Calculated properties

[PBEsol ΔSCF on HSE06 geometries] Ge(001) with an overlayer of GeO₂, Ge atom (bonded to 1 O at 1.78 Å and 3 Ge at 2.47 to 2.54 Å; 1.5 Å from the defect's centre; 1.2 Å into the Ge from the interface) at an O vacancy (charge 0; 0.1 Å into the amorphous GeO2 from the interface) in a stack (remark: atoms' shifts narrowly missed their lab check; one small model of the interface): germanium 2p core-electron binding energy relative to its average inside the Ge with the defect absent = 0.54 eV, ΔE_init(Ge 2p) relative to the mean binding energy inside the defect-free Ge = 0.22 eV, final-state contribution to the Ge 2p core-level shift relative to the mean line inside defect-free Ge = 0.32 eV
[PBEsol (partly with r²SCAN force constants) + T-matrix and Boltzmann transport] sapphire (Al₂O₃), substitutional S impurity at the O site, orientationally averaged, +4 charge state, S displaced on relaxation into an interstitial–vacancy-like pair, without phonon–carrier scattering (remark: the same calculation in r2SCAN missed its lab check on dopants that give free carriers; the defect's scattering is probably a little low): threshold defect concentration (10% decrease in lattice thermal conductivity κ_lat, 300 K) = 1.4e+19 per cm³, threshold defect concentration (50% decrease in lattice thermal conductivity κ_lat, 300 K) = 1.9e+20 per cm³
[harmonic transition-state theory on RPBE//rev-vdW-DF2] N(CH₃)₂* → CH₃N* + CH₃* on D0₂₃ ZrAl₃(110) (Al-terminated): log₁₀ of the forward rate constant kf (s⁻¹) at 200 °C = -7.4, log₁₀ of the forward rate constant kf (s⁻¹) at 300 °C = -3.6, log₁₀ of the forward rate constant kf (s⁻¹) at 400 °C = -0.9, log10 of the reverse rate coefficient in s⁻¹ per surface site at 300 °C, for unit coverages of the reacting species = -6.5
[r²SCAN-D4/SMD//B3LYP-D4] F⁻-induced Si–O bond scission in the SiO₂ model cluster Si(OH)₂F-OSi(OH)₃ in water, 4 extra explicit H2O, [etchant] = 1 M, associative pathway (remark: this method missed its lab check): activation free energy at 25 °C (largest rise from the reactants or any earlier minimum) = 59.3 kJ mol⁻¹, lg(k/s⁻¹) per bond from Eyring theory at 25 °C and c(etchant) = 1 mol/L = 2.4
[RPBE//rev-vdW-DF2] reaction chd* → cyclo[CH2CHCHCHCHCH]* + H* on Ir(111) precovered with 1.9 (Cp) per nm², 1.61 nm² cell, chd: 1,3-cyclohexadiene (remark: the layer has a lower arrangement that the search missed): ETS − EIS, with the adsorbed reactant as initial state = 0.78 eV
[DFT-HSE06] an O vacancy with added H near the interface of Al2O3 on GaN(0001), 2.7 Å into the amorphous Al2O3 from interface 1, the Ga face, (0001), of GaN against Al2O3 (remark: one site in one model; a nearby site is lower; a lower state of another sort isn't counted; not checked against measurements): dissociation energy for release of a free H atom, defect charge q = 0 in both initial and final states = 1.70 eV
[RPBE//rev-vdW-DF2] bond-breaking step HCOOH* → CHOH* + oxygen adatom on ruthenium (101̄5) with a preadsorbed C₂H₅ density of 5.9 nm⁻², 1.35 nm² surface supercell (remark: the layer has a lower arrangement that the search missed; the layer rearranges into a higher form than its reference, and a lower one may exist; the search may have missed a lower arrangement of the layer): Ea,app (from the gas-phase reactant) = 2.08 eV, transition-state destabilisation relative to the clean surface, both energies referenced to the gas (positive = less stable) = 1.74 eV
[rev-vdW-DF2] reaction Ni(tmeda)Cl2* → Ni(tmeda)Cl* + Cl* on Al-terminated Ni2Al3(10-11), tmeda: tetramethylethylenediamine (remark: it probably has a faster way to split): length of the breaking Ni-Cl bond in the transition state = 2.79 Å, magnitude of the TS imaginary frequency with the slab atoms held fixed = 37 cm⁻¹, q_Bader(ads) at the TS = -2.84 e, zero-point energy correction to the forward activation energy = 0.00 eV
[rev-vdW-DF2] reaction ScCp2Cl* → ScCp2* + Cl* on Al/Sc-terminated Al3Sc(111) precovered with 10.3 Sc per nm², 2.03 nm² surface supercell (remark: the program warned about an electronic state): length of the breaking Sc-Cl bond in the transition state = 3.04 Å, magnitude of the TS imaginary frequency with the slab atoms held fixed = 57 cm⁻¹, q_Bader(ads) at the TS = -2.57 e, zero-point energy correction to the forward activation energy = -0.03 eV
[ωB97X-D3(BJ)] exchange reaction MoH₂Cl₃(g) + BH₃(g) → MoH₃Cl₂(g) + BH₂Cl(g): Mo–H internuclear separation for the new bond in the first-listed product = 1.65 Å, first-product Mayer bond order for the newly created Mo–H bond = 0.95, q_Mo (Hirshfeld, product 1) = 0.53 e
[HSE06 on r²SCAN geometries] amorphous In-Zn-O with In:Zn = 5:1, O atom (bonded to 3 In; to 4 In without the defect; 1.81 Å from the defect) at an O vacancy (charge +2; the missing O was bonded to 3 In; nearest metals In at 1.9 Å, In at 2.0 Å, In at 2.2 Å, In at 3.7 Å and In at 3.9 Å) (remark: such values missed their lab check; a learned potential made the glass): oxygen-17 quadrupolar coupling C_Q = 5.64 MHz
[r²SCAN + Kubo-Greenwood on PBEsol geometries] AlNi (No. 221), Zr randomly substituted for Al, 6.1 defects per 100 lattice sites, i.e. 12% of the Al sublattice, static lattice, directionally averaged: residual electrical resistivity = 48.6 μΩ cm, residual electrical resistivity normalized by defect concentration = 7.9 μΩ cm per % of sites
[r²SCAN molecular dynamics] ordered In₀.₅Ga₀.₅As, As PKA, CuAu-ordered zinc-blende lattice, recoiling atom coordinated by 2 Ga and 2 In, 144-atom supercell at 0 K, launched along [0.53 -1 -0.79] (57° from the nearest bonded neighbour), 1.5 Å impact parameter on the In atom 4.7 Å ahead, one trajectory, recoil energy 11.9 eV: excess potential energy over the defect-free crystal at t = 7.09 fs = 0.57 eV, excess potential energy over the defect-free crystal at t = 9.17 fs = 0.87 eV, excess potential energy over the defect-free crystal at t = 13.43 fs = 1.53 eV, excess potential energy over the defect-free crystal at t = 17.82 fs = 2.14 eV, excess potential energy over the defect-free crystal at t = 27.02 fs = 2.91 eV, excess potential energy over the defect-free crystal at t = 41.72 fs = 4.28 eV
[HSE06 ΔSCF] a-Al₂O₃ on a-SiO₂, O atom (bonded to 3 Al at 1.78 to 1.88 Å; 2.5 Å from the defect's centre; 3.1 Å into the amorphous Al2O3 from the interface) at an O vacancy (charge 0; 3.7 Å into the amorphous Al2O3 from the interface) in a stack (remark: atoms' shifts narrowly missed their lab check; one small model of the interface): O 1s CLS vs. mean BE inside defect-free a-Al₂O₃ = -0.44 eV
[DFT-r2SCAN] Mo_Si substitutional defect at the (011) twin boundary in MnP-type NiSi, Γ = 1/0.66 atoms/nm² (remark: not checked against measurements): Rice-Wang change in work of separation per solute atom, solute at its most stable site on either fracture surface (negative if embrittling) = -0.50 eV, change in the Griffith work of interfacial separation due to the solute (most stable site on either fracture surface) = -0.12 J/m², surface segregation energy from a substitutional site in bulk NiSi, solute at its most stable site on either fracture surface (negative if bound) = -0.51 eV
[LAK on r²SCAN geometries] amorphous Ga-Zn oxide (Ga:Zn = 5:1), O atom (bonded to 3 Ga and 1 Zn; 2.90 Å from the defect) at an O vacancy holding two H (charge +2; as one H on metal and a hydroxyl; the missing O was bonded to 3 Ga; nearest metals Ga at 1.9 Å, Ga at 2.0 Å, Ga at 2.1 Å, Zn at 3.0 Å and Ga at 3.1 Å) (remark: such values missed their lab check; a learned potential made the glass): oxygen-17 quadrupolar coupling C_Q = 4.56 MHz
[LDA on r²SCAN+rVV10 geometries] shorted PbTiO₃-based FeCAP (P4mm phase, (001) orientation) with Au(001) electrodes, 17-cation-plane film with TiO₂ termination, fcc Au electrodes coherently strained to the film, sharp interfaces, single domain (remark: the same calculation in r2SCAN+rVV10 missed its lab check; the electrode is strained by up to 5.7%; sensitive to the k-mesh; a band edge is near the Fermi level in r2SCAN+rVV10, so carriers may spill into the film; includes any change in the interface's bonding): change in electron barrier height on polarisation reversal (pointing away from the electrode minus towards it) = 0.82 eV
[DFT-HSE06] alpha-quartz GeO2 (P3121), N on O's site next to N on O's site, charge +1, spin 1/2, about C1 symmetry, nucleus: N with 1 N at 1.35 Å and 2 Ge at 1.92 to 1.96 Å, part of the defect, 1.35 Å from the atom with the most spin: isotropic hyperfine parameter A_iso of ¹⁴N = 25.8 MHz, dipolar hyperfine coupling T of ¹⁴N (A∥ = A_iso + 2T) = 24.0 MHz, quadrupolar coupling constant CQ for nitrogen-14 = 3.36 MHz, EFG asymmetry parameter η = 0.62, net spin within the atom's Voronoi cell = 0.450 electrons, s-projected spin magnetization within the atom's PAW sphere = 0.014 electrons
[r²SCAN+rVV10] hexagonal wurtzite Al₀.₇₅Sc₀.₂₅N with a cation-site Si fraction of 4.17% and an anion-site C fraction of 4.17%, stress-free, one Al₃₄Sc₁₂Si₂C₂N₄₆ SQS, homogeneous ferroelectric reversal along the path through the layered-hexagonal nonpolar reference (remark: not checked against measurements): polarisation switching barrier = 149.3 meV per formula unit, relative energy of the reversed state (initial state = 0, dopants not redistributed) = 42.6 meV per formula unit, Ps = ΔP/2 along the c axis = 118.4 μC cm⁻²
[PBEsol on HSE06 geometries] c-Si, Cr interstitial defect paired with Zn at a substitutional site, charge 0, spin 2, about Cs symmetry, nucleus: Cr with 1 Zn at 2.45 Å and 9 Si at 2.54 to 2.84 Å, part of the defect and with the most spin: net spin within the atom's Voronoi cell = 2.936 electrons
[LDA on r²SCAN+rVV10 geometries] substrate-free (100) slab of 6 cation planes cut from body-centered tetragonal AlN (space group P42/mnm), Miller indices referred to a 5.3 × 5.3 × 3.1 Å cell, 2×1 surface cell, 2 H₂O adsorbed per 33 Å² cell on each surface (remark: the same calculation in r2SCAN+rVV10 missed its lab check): surface formation energy (mean of both faces, relative to the crystal and free H2O at 0 K) = -1.03 J/m², total-energy change on adsorption per H₂O added to the pristine slab (negative if stabilizing) = -2.868 eV
[r²SCAN on HSE06 geometries] monoclinic O₂Zr (No. 14), substitutional Mg impurity at the Zr site paired with a substitutional C impurity at the O site, charge 0, spin 1, on the O site with 3 Zr at a mean 2.09 Å, about C1 symmetry, nucleus: O with 4 Zr at 2.11 to 2.32 Å, 2.61 Å from the atom with the most spin (remark: in a test radical the isotropic part was over 25% off the all-electron value): isotropic ¹⁷O HFCC = -14.6 MHz, A_dip(¹⁷O) (A∥ = A_iso + 2A_dip) = -3.23 MHz
[LAK on r²SCAN geometries] hexagonal ZnO (P63mc) in which Ge substitutes for 2.08% of the Zn (dopant concentration 8.8×10²⁰ cm⁻³), non-SOC calculation, ordered array of charge-neutral dopants, undoped r2SCAN cell parameters, dopant point group 3m (remark: not checked against measurements): ratio of free-electron concentration to dopant concentration = 2
[a mean-field microkinetic model on rev-vdW-DF2 (worse than guessing on published processes)] thermal ALD of Cu on Cu(111) from [Cu(iPrNC(CH3)NiPr)]2 and SiH(CH₃)₃, in that order, doses: 10 Pa for 2 s then 100 Pa for 10 s, with 5 s purges, iPr-amd: N,N'-diisopropylacetamidinate (remark: this model missed its lab check; the precursor already loosens a ligand as it lands; the model has no sink for the precursor's carbon, so any that stays limits growth; unlimited, CVD-like growth from an endless supply of gas, with solid C favoured): net Cu growth per cycle at 400 °C = 21000 atoms/nm²
[DFT-r2SCAN] wurtzite GaN, vacancy on the Ga sublattice paired with a substitutional P impurity at the N site, μ_tot(q = -1) = 0 μB, μ_tot(q = -2) = 1 μB (remark: the same atoms are lower as another defect; such barriers missed their lab check, and real ones can be far lower): classical electron capture barrier at charge -1 from the configuration coordinate diagram = 0.04 eV, classical hole capture barrier at charge -2 from the configuration coordinate diagram = 1.94 eV
[DFT-r2SCAN] Si₂Ti (No. 63), C49 phase (a < c < b setting), uniaxial tensile stress along [001], all other stress components relaxed: transverse strain ε_[100] under an applied tensile strain of 1% = -0.3 %, transverse strain ε_[100] under an applied tensile strain of 2.5% = -0.7 %, transverse strain ε_[100] under an applied tensile strain of 5% = -1.3 %, transverse strain ε_[100] under an applied tensile strain of 7.5% = -2.0 %, transverse strain ε_[100] under an applied tensile strain of 10% = -2.7 %, transverse strain ε_[100] under an applied tensile strain of 12.5% = -3.3 %
[PBE0-D3(BJ)//ωB97X-D3(BJ)] gas-phase dissociation CoCp(CO)(OH2) → CoCp(OH2) + CO (remark: not checked against measurements; a ground state's spin is unsure): bond dissociation energy D_0 = 1.56 eV
[one-shot HSE06 on r²SCAN+rVV10 orbitals and geometries] isolated HfO₂(100) slab of 8 cation layers cleaved from the bulk polar orthorhombic Pmn21 phase, H₂O adsorbed on both surfaces at 3 per 39 Å² each, indexed to lattice parameters 3.4, 5.1 and 3.8 Å (remark: the same calculation in r2SCAN+rVV10 missed its lab check): surface formation energy (mean of both faces, relative to the crystal and free H2O at 0 K) = -0.04 J/m², total-energy change on adsorption per H₂O added to the pristine slab (negative if stabilizing) = -1.497 eV
[LAK on r²SCAN geometries] a-InGaZnO (In:Ga:Zn = 2:3:1), O atom (bonded to 3 In and 1 Ga; to 2 In and 2 Ga without the defect; 2.39 Å from the defect) at an O vacancy with one H 2.9 Å away (charge -1; as H on metal; the missing O was bonded to 2 In and 2 Ga; the metals nearest to the vacant site are Zn at 0.9 Å, In at 2.2 Å, In at 2.4 Å, Ga at 2.6 Å and Zn at 3.4 Å) (remark: such values missed their lab check; a learned potential made the glass; metals trap two of the electrons, and in HSE06 such forms are almost never as stable as charge +1): oxygen-17 quadrupolar coupling C_Q = -1.85 MHz
[DFT-r2SCAN] ordered Hf₀.₅Zr₀.₅O₂ (No. 7), substitutional Ge impurity at the Hf site, μ_tot(q = 0) = 0 μB, μ_tot(q = -1) = 1 μB (remark: one charge is never the lowest (negative U); one vibration describes it poorly; such values missed their lab check): electron–phonon coupling strength (Huang–Rhys factor) in charge state 0, from the geometry of charge state -1 = 39, effective phonon energy at charge 0, 0/-1 configuration coordinate = 38 meV, effective phonon energy at charge -1, 0/-1 configuration coordinate = 29 meV
[r²SCAN with HSE06 band edges] Al₇BN₈ (No. 8), K interstitial defect, ordered alloy, chemical potentials referenced to the elemental phases (remark: a lower state may be missing; not checked against measurements): energy of defect formation with the Fermi level at the gap centre = 5.46 eV, defect charge state q (EF at midgap) = 1 e
[DFT (LDA)] bilayer of H-WSTe (Te-W-S from the bottom) on H-WSTe (S-W-Te from the bottom) in AbA BcB stacking, registry given bottom first, anions in caps (remark: not checked against measurements): valence band edge referenced to the upper vacuum level = -5.961 eV, vacuum-aligned CBM (top-side vacuum reference) = -4.858 eV